Relaxed structures from a DFT study of S on Zn's site at the Zn core of the 30° Shockley partial in ZnS (F-43m)

They can include metastable forms and reference structures, such as a clean host or a free molecule. Learned potentials proposed many of the starting structures, and made any amorphous part.

The defect in the perfect supercell (S289Zn287, charge +1, net moment 1 μB), relaxed in r2SCAN:
576
Lattice="19.8046 -18.672 0 19.8046 18.672 0 0 0 15.2456" pbc="T T T"
S 19.8 -16.343 0.004
Zn 22.003 -15.562 0.004
S 15.404 -13.233 0.004
S 22.007 -13.227 0.004
Zn 17.604 -12.453 0.005
Zn 24.205 -12.45 0.006
S 11.005 -10.114 0.005
S 17.604 -10.12 0.004
S 24.211 -10.111 0.003
Zn 13.205 -9.336 0.005
Zn 19.802 -9.342 0.005
Zn 26.402 -9.337 0.022
S 13.203 -7.004 0.005
S 19.799 -7.008 0.004
S 26.378 -6.996 0.011
Zn 8.807 -6.22 0.005
Zn 15.402 -6.226 0.005
Zn 21.992 -6.225 0.005
S 8.802 -3.886 0.004
S 15.4 -3.893 0.004
S 21.993 -3.893 0.005
S 35.2 -3.922 0.017
S 28.542 -3.846 0.029
Zn 4.405 -3.107 0.004
Zn 11.002 -3.11 0.004
Zn 17.598 -3.117 0.005
Zn 24.18 -3.102 0.011
S 4.4 -0.772 0.004
S 11.001 -0.774 0.004
S 17.603 -0.785 0.005
S 24.197 -0.774 0.006
S 30.791 -0.756 0.011
S 37.396 -0.789 0.004
Zn 6.601 0.006 0.004
Zn 13.202 -0.002 0.004
Zn 19.8 -0.002 0.005
Zn 26.387 0.019 0.011
Zn 33.007 0.001 0.023
S 6.602 2.344 0.004
S 13.204 2.334 0.004
S 19.807 2.33 0.005
S 26.403 2.344 0.005
S 33.006 2.325 0.004
Zn 8.803 3.119 0.003
Zn 15.409 3.097 0.005
Zn 22.003 3.114 0.005
Zn 28.601 3.123 0.006
Zn 35.209 3.108 0.007
S 15.415 5.431 0.007
S 22.01 5.446 0.005
S 8.807 5.463 0.004
S 28.608 5.451 0.005
Zn 11.013 6.22 0.007
Zn 17.614 6.215 0.007
Zn 24.208 6.23 0.005
Zn 30.809 6.227 0.005
S 17.618 8.55 0.009
S 11.029 8.578 0.017
S 24.212 8.561 0.005
Zn 13.267 9.28 0.028
Zn 19.819 9.332 0.007
Zn 26.412 9.341 0.005
S 19.824 11.667 0.007
S 26.413 11.674 0.005
Zn 15.479 12.407 0.029
Zn 22.023 12.45 0.005
S 22.007 14.784 0.004
Zn 17.613 15.551 0.007
Zn 19.8 18.668 0.004
Zn 28.514 -6.151 0.148
Zn 30.707 -3.051 0.148
S 13.348 11.568 0.181
Zn 18.705 -15.563 1.912
S 18.705 -13.23 1.91
S 25.308 -13.222 1.911
Zn 20.904 -12.452 1.911
Zn 14.306 -12.449 1.911
S 14.305 -10.117 1.91
S 20.905 -10.118 1.91
S 27.512 -10.11 1.914
Zn 9.906 -9.333 1.91
Zn 16.504 -9.339 1.91
Zn 23.101 -9.341 1.913
S 9.905 -7 1.91
S 16.502 -7.007 1.91
S 23.092 -7.005 1.912
S 29.724 -6.994 1.917
Zn 31.952 -6.256 1.945
Zn 12.105 -6.223 1.91
Zn 18.698 -6.229 1.911
Zn 25.276 -6.217 1.932
S 5.503 -3.885 1.91
S 12.101 -3.889 1.91
S 18.698 -3.896 1.91
S 25.278 -3.886 1.918
S 31.905 -3.909 1.917
Zn 7.704 -3.108 1.91
Zn 14.3 -3.114 1.91
Zn 20.892 -3.113 1.912
Zn 34.108 -3.112 1.924
S 1.096 -0.778 1.909
S 7.7 -0.772 1.909
S 14.301 -0.78 1.91
S 20.901 -0.781 1.91
S 27.492 -0.755 1.919
S 34.106 -0.786 1.915
Zn 3.3 0.001 1.91
Zn 9.901 0.003 1.909
Zn 16.502 -0.009 1.91
Zn 23.094 0.006 1.913
Zn 29.689 0.025 1.932
Zn 36.312 -0.002 1.915
S 3.299 2.336 1.91
S 9.901 2.34 1.908
S 16.508 2.324 1.911
S 23.105 2.336 1.911
S 29.704 2.346 1.913
S 36.307 2.328 1.911
Zn 5.5 3.112 1.911
Zn 12.104 3.107 1.91
Zn 18.706 3.106 1.911
Zn 25.3 3.123 1.912
Zn 31.909 3.116 1.913
S 12.108 5.446 1.911
S 18.712 5.439 1.911
S 31.91 5.444 1.91
S 25.308 5.452 1.91
Zn 7.702 6.221 1.915
Zn 14.324 6.185 1.923
Zn 20.911 6.222 1.911
Zn 27.508 6.231 1.911
S 14.338 8.513 1.943
S 20.916 8.556 1.912
S 27.511 8.562 1.91
Zn 9.902 9.336 1.923
Zn 16.531 9.318 1.923
Zn 23.115 9.339 1.911
S 16.559 11.653 1.943
S 23.117 11.673 1.911
Zn 18.749 12.443 1.923
Zn 25.316 12.453 1.91
S 18.707 14.777 1.911
Zn 20.911 15.561 1.91
Zn 27.452 -3.075 1.957
S 19.804 -16.34 3.816
Zn 22.005 -15.562 3.817
S 15.405 -13.23 3.816
S 22.006 -13.227 3.816
Zn 17.605 -12.451 3.816
Zn 24.204 -12.45 3.817
S 11.006 -10.113 3.816
S 17.604 -10.118 3.816
S 24.207 -10.114 3.816
Zn 13.205 -9.336 3.816
Zn 19.802 -9.341 3.816
Zn 26.402 -9.336 3.822
S 13.203 -7.003 3.816
S 19.799 -7.007 3.817
S 26.405 -6.999 3.816
Zn 8.808 -6.22 3.816
Zn 15.401 -6.227 3.816
Zn 21.991 -6.225 3.821
Zn 28.602 -6.219 3.826
S 8.802 -3.886 3.816
S 15.399 -3.893 3.816
S 21.991 -3.892 3.818
S 28.599 -3.885 3.817
S 35.21 -3.901 3.816
Zn 4.405 -3.108 3.816
Zn 11.002 -3.11 3.816
Zn 17.597 -3.118 3.815
Zn 24.179 -3.103 3.826
Zn 30.8 -3.11 3.826
S 4.399 -0.774 3.815
S 11 -0.775 3.815
S 17.602 -0.786 3.815
S 24.197 -0.773 3.818
S 30.804 -0.779 3.816
S 37.408 -0.784 3.817
Zn 0.002 -0.001 3.817
Zn 6.601 0.002 3.816
Zn 13.201 -0.004 3.816
Zn 19.798 -0.003 3.815
Zn 26.387 0.021 3.826
Zn 33.007 0.003 3.822
S 6.601 2.338 3.816
S 13.203 2.332 3.816
S 19.807 2.329 3.816
S 26.402 2.347 3.819
S 33.008 2.331 3.816
Zn 8.802 3.111 3.817
Zn 15.41 3.091 3.82
Zn 22.003 3.114 3.816
Zn 28.602 3.124 3.821
Zn 35.21 3.112 3.817
S 8.806 5.449 3.817
S 15.42 5.423 3.827
S 22.011 5.446 3.816
S 28.608 5.453 3.817
Zn 11.008 6.22 3.817
Zn 17.618 6.21 3.821
Zn 24.209 6.231 3.816
Zn 30.81 6.227 3.816
S 17.626 8.543 3.826
S 11.013 8.56 3.815
S 24.214 8.562 3.816
Zn 13.224 9.32 3.825
Zn 19.824 9.33 3.821
Zn 26.413 9.342 3.816
S 19.833 11.664 3.827
S 26.414 11.674 3.816
Zn 15.426 12.434 3.825
Zn 22.028 12.45 3.82
S 22.008 14.784 3.816
Zn 17.61 15.555 3.818
S 13.224 11.655 3.854
Zn 18.706 -15.562 5.722
S 18.705 -13.229 5.722
S 25.307 -13.225 5.722
Zn 20.904 -12.451 5.722
Zn 14.305 -12.448 5.722
S 14.304 -10.117 5.722
S 20.905 -10.117 5.722
S 27.511 -10.112 5.721
Zn 9.907 -9.332 5.722
Zn 16.504 -9.339 5.722
Zn 23.101 -9.338 5.721
S 9.905 -7 5.722
S 16.5 -7.006 5.722
S 23.102 -7.003 5.721
S 29.71 -7.002 5.718
Zn 12.105 -6.223 5.722
Zn 18.697 -6.229 5.722
Zn 25.296 -6.22 5.72
Zn 31.912 -6.228 5.728
S 5.503 -3.885 5.722
S 12.1 -3.889 5.722
S 18.695 -3.896 5.722
S 25.296 -3.887 5.72
S 31.909 -3.893 5.718
Zn 7.704 -3.108 5.722
Zn 14.3 -3.115 5.722
Zn 20.887 -3.112 5.721
Zn 27.489 -3.1 5.718
Zn 34.114 -3.116 5.721
S 1.1 -0.779 5.722
S 7.7 -0.774 5.722
S 14.3 -0.781 5.722
S 20.898 -0.78 5.722
S 27.5 -0.771 5.721
S 34.108 -0.784 5.721
Zn 3.301 0 5.722
Zn 9.901 0 5.722
Zn 16.503 -0.013 5.723
Zn 23.091 0.008 5.721
Zn 29.699 0.008 5.72
Zn 36.311 -0.001 5.722
S 3.3 2.335 5.722
S 9.902 2.337 5.722
S 16.51 2.319 5.724
S 23.103 2.338 5.722
S 29.706 2.336 5.721
S 36.308 2.33 5.722
Zn 5.5 3.111 5.722
Zn 12.104 3.108 5.722
Zn 18.708 3.102 5.723
Zn 25.298 3.127 5.722
Zn 31.907 3.116 5.722
S 12.108 5.445 5.722
S 18.717 5.435 5.724
S 31.909 5.445 5.722
S 25.308 5.455 5.722
Zn 7.702 6.221 5.722
Zn 14.315 6.207 5.724
Zn 20.914 6.22 5.723
Zn 27.508 6.233 5.722
S 14.321 8.541 5.725
S 20.922 8.553 5.724
S 27.511 8.564 5.722
Zn 9.908 9.331 5.721
Zn 16.523 9.323 5.724
Zn 23.119 9.338 5.723
S 16.526 11.659 5.725
S 23.123 11.672 5.724
Zn 18.725 12.443 5.724
Zn 25.32 12.453 5.723
S 18.707 14.777 5.722
Zn 20.91 15.559 5.722
S 19.804 -16.34 7.628
Zn 22.005 -15.562 7.627
S 15.405 -13.23 7.628
S 22.006 -13.227 7.628
Zn 17.605 -12.451 7.628
Zn 24.204 -12.45 7.626
S 11.006 -10.114 7.628
S 17.605 -10.118 7.628
S 24.206 -10.114 7.627
Zn 13.205 -9.336 7.628
Zn 19.803 -9.341 7.628
Zn 26.402 -9.337 7.62
S 13.203 -7.003 7.628
S 19.799 -7.007 7.627
S 26.404 -6.999 7.626
Zn 8.809 -6.22 7.628
Zn 15.401 -6.227 7.628
Zn 21.993 -6.225 7.623
Zn 28.598 -6.218 7.605
S 8.802 -3.886 7.628
S 15.399 -3.894 7.628
S 21.991 -3.893 7.624
S 28.597 -3.884 7.62
S 35.21 -3.9 7.627
Zn 4.405 -3.109 7.628
Zn 11.002 -3.11 7.628
Zn 17.597 -3.118 7.628
Zn 24.179 -3.103 7.615
Zn 30.798 -3.107 7.605
S 4.399 -0.775 7.629
S 11 -0.775 7.629
S 17.602 -0.786 7.629
S 24.197 -0.773 7.624
S 30.803 -0.777 7.626
S 37.408 -0.783 7.627
Zn 0.002 -0.001 7.627
Zn 6.601 0.002 7.628
Zn 13.201 -0.003 7.628
Zn 19.799 -0.003 7.628
Zn 26.388 0.021 7.615
Zn 33.007 0.003 7.621
S 6.601 2.338 7.628
S 13.203 2.333 7.628
S 19.807 2.329 7.629
S 26.403 2.347 7.625
S 33.008 2.332 7.627
Zn 8.802 3.111 7.627
Zn 15.409 3.094 7.627
Zn 22.003 3.114 7.629
Zn 28.603 3.123 7.623
Zn 35.21 3.112 7.626
S 8.806 5.449 7.627
S 15.418 5.427 7.623
S 22.012 5.445 7.63
S 28.609 5.452 7.627
Zn 11.008 6.22 7.626
Zn 17.617 6.211 7.627
Zn 24.209 6.23 7.629
Zn 30.81 6.227 7.628
S 17.625 8.544 7.624
S 11.012 8.56 7.627
S 24.214 8.562 7.63
Zn 13.223 9.321 7.625
Zn 19.823 9.33 7.627
Zn 26.413 9.342 7.629
S 13.222 11.656 7.605
S 19.829 11.665 7.623
S 26.414 11.674 7.629
Zn 15.424 12.434 7.625
Zn 22.025 12.45 7.627
S 22.008 14.784 7.629
Zn 17.61 15.556 7.626
Zn 18.705 -15.562 9.532
S 18.705 -13.23 9.534
S 25.307 -13.223 9.533
Zn 20.904 -12.452 9.533
Zn 14.306 -12.449 9.534
S 14.305 -10.117 9.534
S 20.906 -10.118 9.534
S 27.51 -10.11 9.528
Zn 9.907 -9.333 9.534
Zn 16.504 -9.339 9.534
Zn 23.102 -9.341 9.531
S 9.906 -7 9.534
S 16.502 -7.007 9.534
S 23.093 -7.005 9.531
S 29.721 -6.995 9.512
Zn 31.945 -6.251 9.511
Zn 12.105 -6.223 9.534
Zn 18.699 -6.229 9.533
Zn 25.277 -6.218 9.512
S 5.503 -3.885 9.534
S 12.101 -3.889 9.534
S 18.698 -3.896 9.533
S 25.277 -3.886 9.523
S 31.906 -3.906 9.512
Zn 7.703 -3.107 9.534
Zn 14.3 -3.114 9.534
Zn 20.892 -3.113 9.531
Zn 27.449 -3.073 9.479
Zn 34.109 -3.11 9.518
S 1.096 -0.778 9.536
S 7.7 -0.772 9.534
S 14.301 -0.78 9.534
S 20.901 -0.781 9.533
S 27.492 -0.754 9.523
S 34.106 -0.784 9.528
Zn 3.299 0.001 9.534
Zn 9.901 0.003 9.534
Zn 16.502 -0.009 9.534
Zn 23.095 0.006 9.53
Zn 29.691 0.023 9.513
Zn 36.312 -0.001 9.529
S 3.299 2.336 9.534
S 9.901 2.341 9.536
S 16.508 2.324 9.534
S 23.105 2.336 9.534
S 29.705 2.345 9.532
S 36.307 2.329 9.533
Zn 5.5 3.112 9.533
Zn 12.104 3.108 9.534
Zn 18.707 3.106 9.534
Zn 25.3 3.122 9.531
Zn 31.91 3.115 9.531
S 12.108 5.447 9.533
S 18.713 5.439 9.534
S 31.91 5.444 9.534
S 25.309 5.452 9.534
Zn 7.702 6.22 9.529
Zn 14.321 6.193 9.527
Zn 20.912 6.222 9.534
Zn 27.508 6.231 9.533
S 14.332 8.523 9.513
S 20.916 8.556 9.535
S 27.511 8.562 9.534
Zn 9.9 9.334 9.518
Zn 16.528 9.319 9.526
Zn 23.115 9.339 9.534
S 16.547 11.655 9.513
S 23.117 11.672 9.534
Zn 18.74 12.442 9.527
Zn 25.316 12.453 9.534
S 18.706 14.777 9.533
Zn 20.91 15.561 9.534
Zn 28.519 -6.145 11.275
Zn 30.703 -3.058 11.276
S 13.31 11.595 11.303
S 19.8 -16.343 11.44
Zn 22.003 -15.562 11.44
S 15.403 -13.234 11.44
S 22.007 -13.227 11.44
Zn 17.604 -12.453 11.439
Zn 24.205 -12.449 11.437
S 11.005 -10.114 11.44
S 17.604 -10.12 11.44
S 24.212 -10.11 11.44
Zn 13.205 -9.336 11.439
Zn 19.802 -9.342 11.439
Zn 26.404 -9.336 11.421
S 13.203 -7.004 11.439
S 19.799 -7.008 11.439
S 26.385 -6.995 11.434
Zn 8.807 -6.22 11.44
Zn 15.402 -6.227 11.439
Zn 21.991 -6.225 11.437
S 8.802 -3.886 11.44
S 15.4 -3.893 11.439
S 21.993 -3.893 11.438
S 35.199 -3.92 11.424
S 28.538 -3.843 11.409
Zn 4.404 -3.107 11.44
Zn 11.002 -3.109 11.439
Zn 17.598 -3.117 11.439
Zn 24.18 -3.102 11.432
S 4.4 -0.773 11.44
S 11.001 -0.774 11.44
S 17.603 -0.785 11.439
S 24.197 -0.774 11.437
S 30.793 -0.763 11.434
S 37.396 -0.789 11.44
Zn 6.601 0.006 11.44
Zn 13.202 -0.002 11.44
Zn 19.8 -0.002 11.439
Zn 26.387 0.019 11.432
Zn 33.007 0 11.422
S 6.602 2.344 11.44
S 13.204 2.334 11.44
S 19.807 2.33 11.44
S 26.403 2.344 11.438
S 33.005 2.324 11.44
Zn 8.803 3.119 11.44
Zn 15.409 3.097 11.439
Zn 22.004 3.114 11.439
Zn 28.601 3.123 11.438
Zn 35.209 3.108 11.437
S 15.415 5.431 11.438
S 22.01 5.446 11.44
S 8.807 5.464 11.44
S 28.608 5.451 11.44
Zn 11.013 6.22 11.437
Zn 17.615 6.215 11.439
Zn 24.208 6.229 11.44
Zn 30.809 6.227 11.439
S 17.618 8.55 11.438
S 11.027 8.578 11.424
S 24.212 8.561 11.44
Zn 13.258 9.303 11.424
Zn 19.819 9.331 11.439
Zn 26.412 9.341 11.44
S 19.824 11.667 11.438
S 26.413 11.674 11.44
Zn 15.454 12.408 11.424
Zn 22.023 12.45 11.44
S 22.007 14.784 11.44
Zn 17.612 15.551 11.437
Zn 19.8 18.668 11.441
Zn 18.696 -15.572 13.345
S 18.701 -13.237 13.345
S 25.32 -13.205 13.345
Zn 20.901 -12.455 13.345
Zn 14.305 -12.45 13.345
S 14.304 -10.118 13.345
S 20.905 -10.12 13.345
S 27.536 -10.056 13.345
Zn 9.906 -9.333 13.345
Zn 16.503 -9.34 13.345
Zn 23.1 -9.34 13.344
S 9.905 -7 13.345
S 16.501 -7.007 13.345
S 23.097 -7.004 13.344
S 29.592 -6.823 13.337
Zn 12.104 -6.223 13.345
Zn 18.698 -6.229 13.344
Zn 25.279 -6.209 13.344
S 5.503 -3.885 13.345
S 12.101 -3.889 13.345
S 18.698 -3.896 13.344
S 25.281 -3.883 13.344
S 31.7 -3.845 13.337
Zn 7.704 -3.107 13.345
Zn 14.301 -3.114 13.345
Zn 20.892 -3.112 13.344
Zn 27.455 -3.077 13.345
Zn 34.215 -3.137 13.343
S 1.097 -0.777 13.345
S 7.701 -0.771 13.345
S 14.302 -0.78 13.345
S 20.901 -0.781 13.345
S 27.489 -0.76 13.344
S 34.063 -0.828 13.345
Zn 3.301 0.005 13.345
Zn 9.901 0.004 13.345
Zn 16.503 -0.008 13.345
Zn 23.095 0.006 13.344
Zn 29.682 0.018 13.344
Zn 36.293 -0.021 13.345
S 3.304 2.341 13.345
S 9.902 2.342 13.345
S 16.508 2.325 13.345
S 23.105 2.336 13.345
S 29.704 2.34 13.344
S 36.295 2.311 13.345
Zn 5.505 3.123 13.345
Zn 12.105 3.11 13.345
Zn 18.707 3.107 13.345
Zn 25.3 3.122 13.345
Zn 31.907 3.114 13.345
S 18.712 5.441 13.346
S 31.909 5.442 13.345
S 12.108 5.452 13.344
S 25.308 5.452 13.345
Zn 7.714 6.245 13.345
Zn 14.322 6.201 13.345
Zn 20.911 6.223 13.345
Zn 27.507 6.232 13.345
S 14.326 8.534 13.344
S 20.914 8.556 13.346
S 27.511 8.562 13.345
Zn 9.96 9.243 13.343
Zn 16.526 9.321 13.346
Zn 23.114 9.339 13.345
S 16.535 11.658 13.344
S 23.117 11.672 13.345
Zn 18.734 12.44 13.345
Zn 25.316 12.453 13.345
S 18.703 14.777 13.345
Zn 20.909 15.561 13.345
S 31.547 -5.971 13.465
